NbCuAl(1 1 0) surface [I4mm], film thickness 16.2 Å / HSE06 / density of states within about 0.2 eV of the Fermi energy 0.324 states/eV per atom
LiH2N, substitutional Ni on the Li site (Ni_{Li}) in a sheet, dopant: Ni, 8.33% / HSE06 (remark: doubtful) / E_vac − E_CBM 1.31 eV
BaCuGe3(1 0 0) surface [I4mm], film thickness 6.8 Å / HSE06 / work function 3.70 eV
NbVRh2In [I4mm] / HISS / calculated E_gap 0.00 eV
L1₂-ordered Pt3Ag, substitutional Y on the Ag site (Y_{Ag}), on 1 of 8 sublattice sites / r2SCAN / lattice parameter along the a axis 3.987 Å / average bond length at the dopant site (12 nearest neighbors) 2.852 Å / ΔV_atom/V_atom 1.396 %
MgAcReO6(11-20) surface [P312], film thickness 7.9 Å / PBEsol / surface energy γ 0.93 J/m2
Zn2AlNO2 [Cmc2_1] / PBEsol / directionally averaged hole effective mass (harmonic mean) 0.976 m0 / arithmetic mean of the Voigt and Reuss shear moduli 61.67 GPa / VRH-averaged elastic modulus E 163.7 GPa / ν_VRH 0.327 / polycrystalline longitudinal sound velocity 6.928 km/s
LaNiO3 [R-3c], substitutional Ca on the Ni site (Ca_{Ni}), on 1 of 8 sublattice sites / r²SCAN+rVV10 / density of states within about 0.4 eV of the Fermi energy 0.063 states/eV per atom / spin polarization near the Fermi level 70.79 % / total spin moment ms of the cell 6 μ_B / maximum atom-resolved spin moment 1.390 μ_B
H3CdSI3 [P1], isolated sheet, layer count 1 / LDA / electron band mass 0.43 m0
2H-tungsten(IV) telluride [P6_3/mmc], substitutional Pt on the W site (Pt_{W}), on 1 of 8 sublattice sites / LDA (remark: doubtful: it includes the strain energy of another functional's geometry) / substitutional energy 1.25 eV
BaRh6Ge4 [P-6m2], neutral interstitial Ge (Ge_{i}), 33 atoms per supercell / PBEsol / density of states within about 0.4 eV of the Fermi energy 0.403 states/eV per atom
La3SnO3 [P-1] / r²SCAN+rVV10 (remark: doubtful) / density of states within about 0.4 eV of the Fermi energy 0.208 states/eV per atom